3R-LaCuO2 (+2.4% biaxial strain in the (0001) plane) was studied in rev-vdW-DF2 (remark: doubtful: the differences between the cells may be largely numerical noise or rounding), where its lowest optical phonon at the zone centre (negative if imaginary) equals 105.3 cm⁻¹.